Computed values

formula & system & method & remark & Ti 2p3/2 binding energy (referenced to the Fermi level, calibrated to one measured line) [eV] \\
\hline
clean C54-TiSi2(001) & surface Ti atom (bonded to 8 Si, and to Cl of the adsorbate; level with the adsorbate-free surface's top heavy atom; one of 2 alike) beside reacted TiCl4 (split into Cl3Ti (on Si and Ti) and Cl (on Ti)), surface coverage 0.64 nm⁻² & r2SCAN ΔSCF on r2SCAN+rVV10 geometries & its lab check passed, but had no case like this; the thin slab distorts; the surface is metastable, as it has a lower form; its calibration, in a metal, may not carry over; other products may be lower & 454.08 \\